Calculated properties

| Crystal | Space group | Case | Functional | Calculated band gap [eV] |
|---|---|---|---|---|
| GaAlInB2N5 | Cm | (001) plane strained biaxially by -2.4% | hybrid DFT (HSE06) | 3.21 |